DFT results

* CaLaIrGe2 (space group C2/m): r2SCAN meta-GGA number of electrons in occupied 5d states per La atom 2.2, DOS-weighted average of E − E_F over occupied La 5d states -2.36 eV, number of electrons in occupied 4f states per La atom 0.2, DOS-weighted average of E − E_F over occupied La 4f states -1.72 eV, number of electrons in occupied 5d states per Ir atom 8.1, DOS-weighted average of E − E_F over occupied Ir 5d states -2.76 eV